MoS3 (Imma)
functional: r²SCAN
remark: without LO-TO splitting
highest phonon wavenumber at q = 0 (without LO–TO splitting): 458 cm^-1

Mg4Se3Te (Cm), +1% uniaxial strain along [010]
functional: r²SCAN
remark: without LO-TO splitting
highest phonon wavenumber at q = 0 (without LO–TO splitting): 306 cm^-1

Ca2Pd3Ga (R-3m)
functional: PBEsol
remark: without LO-TO splitting
highest phonon wavenumber at q = 0 (without LO–TO splitting): 247 cm^-1

AlBiCl6 (P312)
functional: HSE06+D3
remark: without LO-TO splitting
highest phonon wavenumber at q = 0 (without LO–TO splitting): 353 cm^-1